First-principles data

cubic InSb (111)B with a hexagonal Nb5N6 (0001) overlayer, fit 2 was studied in r2SCAN+rVV10 (remark: this method failed a lab check: work of separation), where its work of separation equals 1.65 J/m².